Calculated properties

formula	case	functional	remark	position of the -3/-4 charge transition level relative to the valence-band maximum of 4H-SiC [eV]
V_Si near the SiO2/4H-SiC(1-100) interface	interface 2, site 1.1 Å inside 4H-SiC, with 3 C and 1 O nearest neighbours bonded	DFT-r2SCAN	one site in one model; one charge is only metastable; includes a wider rearrangement of the stack; its rebonding leaves an atom further out short of a bond; not converged with the cell's size; the same calculation in HSE06 missed its lab check	3.50